Computed values

## Rh single atom on suspended monolayer h-BN containing a four-atom vacancy cluster (B + 3 nearest neighbours), relaxed adsorption geometry
r2SCAN+rVV10 results
remark: this method missed its lab check
normal distance to the central plane of the 2D layer: 0.00 Å

## one Ti atom on free-standing monolayer h-BN with a four-atom hole (one N and its three neighbours) whose 6 rim atoms are replaced by O, where it lands
r2SCAN+rVV10 results
remark: this method missed its lab check
normal distance to the central plane of the 2D layer: 0.29 Å

## one Fe atom on free-standing pristine monolayer GaSe, at its deepest site
r2SCAN+rVV10 results
normal distance to the central plane of the 2D layer: 0.00 Å
net atomic charge of Fe from Bader analysis: 0.06 e
Hirshfeld magnetic moment of Fe: 1.98 Bohr magnetons
total magnetic moment: 2 Bohr magnetons
minimum Fe–Ga separation: 2.43 Å

## one Co atom on free-standing pristine monolayer 1H-WS2, at the transition state for passing through
r2SCAN+rVV10 results
normal distance to the central plane of the 2D layer: 0.00 Å
net atomic charge of Co from Bader analysis: 0.21 e
Hirshfeld magnetic moment of Co: 0.56 Bohr magnetons
total magnetic moment: 1 Bohr magnetons
minimum Co–W separation: 2.19 Å
minimum Co–S separation: 2.40 Å

## one Sn atom on free-standing graphene with a Stone-Wales defect, at the transition state for passing through
r2SCAN+rVV10 results
normal distance to the central plane of the 2D layer: 0.14 Å
net atomic charge of Sn from Bader analysis: 1.57 e
Hirshfeld magnetic moment of Sn: 0.00 Bohr magnetons
total magnetic moment: 0 Bohr magnetons
minimum Sn–C separation: 1.94 Å
sheet distortion energy (E_dist): 8.84 eV

## Pd on free-standing 1L h-BN with an H-passivated single-ring hexavacancy, one H on each of its 6 edge atoms, relaxed adsorption geometry
r2SCAN+rVV10 results
remark: this method missed its lab check
normal distance to the central plane of the 2D layer: 0.48 Å

## one Y atom on free-standing monolayer 1H-WS2 with a vacancy of one W and all its six S neighbours, at the transition state for passing through
r2SCAN+rVV10 results
normal distance to the central plane of the 2D layer: 0.00 Å
net atomic charge of Y from Bader analysis: 1.58 e
Hirshfeld magnetic moment of Y: 0.10 Bohr magnetons
total magnetic moment: 1 Bohr magnetons
minimum Y–W separation: 3.10 Å
sheet distortion energy (E_dist): 0.12 eV

## one Ru atom on a perfect, vacancy-free 1H-WS2 ML sheet (freestanding), at the highest point of the minimum-energy path through the sheet
r2SCAN+rVV10 results
normal distance to the central plane of the 2D layer: 0.65 Å
net atomic charge of Ru from Bader analysis: 0.22 e
Hirshfeld magnetic moment of Ru: 0.00 Bohr magnetons
total magnetic moment: 0 Bohr magnetons
minimum Ru–S separation: 2.23 Å
minimum Ru–W separation: 2.39 Å

## one Sc atom on free-standing monolayer h-BN with a divacancy, where it lands
r2SCAN+rVV10 results
remark: this method missed its lab check
normal distance to the central plane of the 2D layer: 1.13 Å

## one Cu atom on a perfect, vacancy-free 1H-NbS2 ML sheet (freestanding), at the highest point of the minimum-energy path through the sheet
rev-vdW-DF2 results
normal distance to the central plane of the 2D layer: 0.36 Å
net atomic charge of Cu from Bader analysis: 0.28 e
Hirshfeld magnetic moment of Cu: 0.00 Bohr magnetons
total magnetic moment: 0 Bohr magnetons
minimum Cu–S separation: 2.19 Å
minimum Cu–Nb separation: 2.52 Å

## one Mo atom on defect-free freestanding single-layer 1T-PtS2, at the lowest-energy site
r2SCAN+rVV10 results
normal distance to the central plane of the 2D layer: 0.48 Å
net atomic charge of Mo from Bader analysis: 1.48 e
Hirshfeld magnetic moment of Mo: 1.25 Bohr magnetons
total magnetic moment: 2 Bohr magnetons
minimum Mo–S separation: 2.27 Å
minimum Mo–Pt separation: 2.55 Å

## one Hf atom on defect-free freestanding single-layer 1T-ZrS2, at the highest point of the minimum-energy path through the sheet
r2SCAN+rVV10 results
normal distance to the central plane of the 2D layer: 0.43 Å
net atomic charge of Hf from Bader analysis: 1.88 e
minimum Hf–S separation: 2.44 Å
minimum Hf–Zr separation: 2.78 Å
sheet distortion energy (E_dist): 5.77 eV